| Formula | Case | Method | Average Born effective charge of N perpendicular to the c axis [e] | Mean Z*zz of N (z ∥ c) [e] |
|---|---|---|---|---|
| Mg and Ti co-doped wurtzite GaN (16.7% and 16.7% of cation sites, respectively) | (0001) film, +2% biaxial strain, one Ga32Mg8Ti8N48 SQS | r2SCAN+rVV10 | -2.74 | -2.91 |